DFT results

When ZnCd2Al2Se6 (P1) is calculated with PBEsol, the electron effective mass m* is 0.14 m₀.